Computed values

When interstitial H in FeCo2Ge4 (space group C2/m) is calculated with r2SCAN (remark: in a cell of 14 atoms, may include the filling of a band), the H binding energy (one added atom) is -0.12 eV.
We ran r²SCAN+rVV10 on Ga3AlO6 (space group Pna21) and found that its bulk modulus B is 208 GPa.
When the (111) surface of Sr2Pt (space group Fm-3m) is calculated with r²SCAN+rVV10, the work function is 2.77 eV.
We ran r2SCAN on La4Os12Ir3As49 (space group R3) and found that its enthalpy of formation is -0.46 eV per atom.
We ran HSE06+D3 on ScClF2 (space group Cmcm) and found that its calculated smallest valence-to-conduction band separation at the same k-point is 5.66 eV.
We ran the study of adsorption in HSE06+D4 (starting from r²SCAN's structures) on a CuAg5(001) slab (space group P4/nmm) (remark: on one of two sides that nearly tie) and found that its adsorption energy of hydrogen from HSE06 with the D4 dispersion correction is 0.09 eV, its HSE06-D4 adsorption energy of CO is -0.32 eV and its HSE06-D4 adsorption energy of H relative to that of CO is 0.41 eV.
When ScTi2VO6 (space group R-3) is calculated with r2SCAN, the volume per atom is 10.7 Å^3/atom.
When InAlTe2 (space group P63mc) is calculated with HSE06, the magnetic moment is 0.00 μB/atom.
We ran r2SCAN on a RbIn4As3Te2(001) slab (space group P-4m2) (remark: may be polar) and found that its surface energy is 0.62 J/m².
When LiZn2BS4 (space group Pnma) is calculated with r2SCAN, the self-trapped hole level depth is 0.78 eV and the energy gain upon hole self-trapping is 0.23 eV.
When ordered BeSn0.5Si0.5P2 (space group I-4) is calculated with r2SCAN, the magnetic moment is 0.00 μB/atom.
We ran r2SCAN on the (131) surface of CaLaAg3 (space group Cmcm) and found that its surface energy is 0.74 J/m².
When FeRuRhGe (space group F-43m) is calculated with r2SCAN, the magnetic moment is 1.16 μB/atom.
When CdS2 in the pyrite structure is calculated with HSEsol, the volume per atom is 20.6 Å^3/atom.
When RbMo2O4 (space group P21/m) is calculated with r2SCAN, the modulus of elasticity in shear is 41 GPa and the elastic modulus (E) is 107 GPa.
We ran r²SCAN+rVV10 on LiBiSe2 (space group C2/c) and found that its magnetic moment is 0.00 μB/atom.
We ran r2SCAN on Ti47VBeGe47 (space group Pm) (remark: the magnetic order is undecided) and found that its magnetic moment is 0.00 μB/atom.
When Ca3(PO4)2 (tricalcium phosphate) (space group P21/c) is calculated with r2SCAN, the ρ is 3.06 g cm⁻³, the E_compound − E_competing phases is 19 meV/atom and the cohesion energy is 5.87 eV per atom. As measured, Ca3(PO4)2 (phase not stated) has a density of 3.07 g/cm³ (298 K) and a cohesive energy of 7278 kJ/mol (298.15 K, enthalpy of atomisation at 298 K).
When the (001) surface of YIr2Si2 (space group I4/mmm) (slab: large) is calculated with r2SCAN, the r2SCAN E_ad(CO) is -1.86 eV.
When an AcGaO3(130) slab (space group Imma) is calculated with r2SCAN, the surface energy is 1.37 J/m².
When a Li3CuGaAl3Ge8N16(1-11) slab (space group P1) is calculated with r2SCAN (remark: may be polar), the surface energy is 1.92 J/m².
When ordered Ba0.5Sr0.5H2 (space group P4/mmm) is calculated with HSE06, the calculated smallest valence-to-conduction band separation at the same k-point is 2.03 eV and the calculated band gap in the presence of spin-orbit coupling is 1.70 eV.
We ran r2SCAN on Ti4TaC3N2 (space group I4/mmm) and found that its volume per atom is 10.1 Å^3/atom.
We ran r2SCAN on the (101) surface of Si7O4N2 (space group P21) (remark: may be polar) and found that its surface energy is 1.70 J/m².